DFT results

ωB97M-V//ωB97X-D3(BJ) gives the gas-phase dissociative electron attachment e⁻ + GaH3(thf) → GaH2(thf)⁻ (as loosely held pieces) + H (thf: tetrahydrofuran) (remark: not checked against measurements) a thermochemical threshold energy at 0 K of 2.61 eV.
PBEsol gives potassium interstitial migration in 4H-silicon carbide (path: the lowest for long-range travel within one plane, charge +1) (remark: depends on the cell's size; not checked against measurements) a migration barrier of 1.71 eV, a migration volume (positive if pressure raises the barrier) of 0.2 Å³, a slope of the migration barrier with tensile biaxial strain in the (001) plane of 93 meV/%, a slope of the migration barrier with tensile strain under uniaxial stress along [100] (minimum over orientations) of 34 meV/% and a slope of the migration barrier with tensile strain under uniaxial stress along [100] (maximum over orientations) of 38 meV/%.
r2SCAN on HSE06 geometries predicts that Ga on N's site in wurtzite GaN in P63mc (charge +3, spin 1/2, about Cs symmetry, nucleus: N with 4 Ga at 1.93 to 1.96 Å, 2.91 Å from the atom with the most spin, mean of 2 alike) (remark: this charge is never the stable one) has a quadrupole coupling eQVzz/h of ¹⁴N of 0.45 MHz and a net spin on the atom (in its Voronoi cell) of 0.100 electrons.
r2SCAN predicts that a free-standing (111) slab, 1.18 nm thick, of Al3Sc (scandium trialuminide) in Pm-3m, No. 221 (slab of 5 atomic layers, ordered N adlayer (3.5 atoms/nm²) on the top surface) has a relaxed interlayer spacing (layers 1 and 2 from the top) of 2.525 Å, a relaxed interlayer spacing (layers 2 and 3 from the top) of 2.381 Å and a relaxed interlayer spacing (layers 3 and 4 from the top) of 2.391 Å.
r2SCAN with a full core hole gives an O atom (neighbours In at 2.01 Å (which has 5 O), In at 2.08 Å (6 O), In at 2.16 Å (5 O); 2.69 Å from the defect) at an O vacancy (charge +2; the missing O was bonded to 2 In and 2 Zn; nearest metals Zn at 2.2 Å, In at 2.4 Å, In at 2.5 Å, Zn at 2.7 Å and Ga at 3.4 Å) in amorphous multicomponent oxide with In, Ga and Zn cations in a mole ratio of 3:1:1 (remark: such values missed their lab check; a learned potential made the glass) a shift of the onset of the O K-edge absorption (relative to the same atom without the defect) of -0.32 eV and a shift of the centroid of the O K-edge absorption (relative to the same atom without the defect) of 0.03 eV.
detailed balance with unit sticking on optB88-vdW//rev-vdW-DF2 gives adsorbed AlH2(CH3) on the Al-terminated γ-TiAl(110) surface (remark: the same calculation in rev-vdW-DF2 missed its lab check on binding energies) a log10 of the desorption rate constant in s⁻¹ (200 °C) of -2.9, a log10 of the desorption rate constant in s⁻¹ (300 °C) of 0.6 and a log10 of the desorption rate constant in s⁻¹ (400 °C) of 3.0.
rev-vdW-DF2 predicts that F(ads) on Ru(0001) predosed with Si to 15.7 atoms per nm² (simulation cell of 1.02 nm² in the surface plane) (remark: the layer is metastable) has a net Bader charge on the adsorbate of -0.87 e, a work function change on adsorption of 0.09 eV and a highest harmonic wavenumber of the adsorbate of 623 cm-1.
HSE06 on r2SCAN geometries predicts that the β polymorph of Ga2O3 (C2/m) with 9.5×10²⁰ fluorine atoms per cm³ in place of 1.67% of its oxygen atoms (r2SCAN cell dimensions of the dopant-free crystal, periodic neutral dopants, site 3-fold coordinated by Ga (1 of these tetrahedral), local point group m, spin-orbit effects excluded) (remark: this method missed its lab check; another form is close in energy, and other methods may prefer it) has a calculated change in the band gap on doping (between the host-like band edges) of -0.155 eV.
ωB97M-V//ωB97X-D3(BJ) gives the gas-phase dissociative ionization e⁻ + Me2SO → CH3SO⁺ + CH3 + 2 e⁻ (parent molecule: dimethyl sulfoxide) (remark: not checked against measurements) a thermochemical threshold energy at 0 K of 11.19 eV.
r2SCAN ΔSCF on r2SCAN+rVV10 geometries gives an F atom (in CHF2; bonded to C; one of 2 alike) of reacted CF2 (turned into CHF2 (with H from the slab, on Si)) on hydrogen-terminated silicon (111) with one hydrogen atom on each outermost silicon atom (surface concentration Γ = 0.87 nm⁻²) (remark: other products may be lower) a core-level F 1s binding energy (from the vacuum level of the adsorbate-free surface, calibrated to one measured line) of 691.25 eV.
RPBE on rescaled r2SCAN geometries predicts that a free-standing 0.48 nm diameter [100] nanowire of RhAl in Pm-3m (4 atoms per repeat, as Al2Rh2, 300 K, current along the wire) (remark: not checked against measurements) has a ballistic conductance (Fermi level shifted by -0.2 eV) of 2.00 G₀, a ballistic conductance (Fermi level shifted by -0.1 eV) of 2.00 G₀, a ballistic conductance (Fermi level shifted by +0.1 eV) of 2.35 G₀ and a ballistic conductance (Fermi level shifted by +0.2 eV) of 2.22 G₀.
ωB97M-V/SMD//B3LYP-D4 predicts that aqueous germanium–germanium bond oxidation in the Ge(GeH3)F2–GeH3 cluster model of Ge with HO2⁻ as the oxidant (3 additional explicit water molecules, 1 M etchant, stepwise oxidation) (remark: this method missed its lab check) has an electronic energy of the reactant complex relative to the separated reactants of -39.7 kJ/mol, an electronic energy of the intermediate relative to the separated reactants (adduct) of -93.2 kJ/mol and an electronic energy of the product complex relative to the separated reactants of -490.5 kJ/mol.
r2SCAN predicts that Se-doped GaAs (F-43m, 8.1×10²⁰ cm⁻³, 3.7% of As sites substituted) (periodically doped with neutral impurities, r2SCAN cell parameters from before doping, excluding SOC) (remark: not checked against measurements; the Fermi level is uncertain; the sampled k-points may miss some valleys) has a Fermi level above the conduction band edge of 0.845 eV.
rev-vdW-DF2 predicts that an ordered monolayer of the carboxylic acid C13H26O2 (R-COOH → RCOO* + ½ H2, R = dodecyl) on bare Ta(110) surface (2-molecule cell, 5.21 molecules/nm²) (remark: not checked against measurements) has a work function of the uncoated surface of 5.06 eV.
r2SCAN predicts that F_O in a-InGaZnO4 (O site, original bond lengths Ga–O 1.89 Å, Zn–O 2.07 and 2.15 Å, In–O 2.13 Å, E_F at the CBM, referenced to ½F2 and ½O2) (remark: a learned potential made the glass; not checked against measurements; one site in one model; in a larger cell the conduction band may take its electrons; includes a lasting rearrangement of the glass) has a formation energy (charge -1) of 0.42 eV.
r2SCAN+rVV10 predicts that a C atom (in C8H21HfN2O; bonded to 3 H and C; one of 4 alike) of the adsorbed product of the step O-Hf(NEt2)3* + H2O → O-Hf(NEt2)2(OH)* + HNEt2 (earlier: Hf(NEt2)4 binds at O-H and loses NEt2 as HNEt2) on monoclinic HfO2(-111) hydroxylated to 2.3 bridged and 2.3 terminal OH groups/nm² (surface concentration Γ = 0.76 nm⁻²) (remark: the product may have lower forms) has a bond length C-H of 1.09 Å, a bond length C-C of 1.52 Å and a height above the adsorbate-free surface's top heavy atom of 1.9 Å.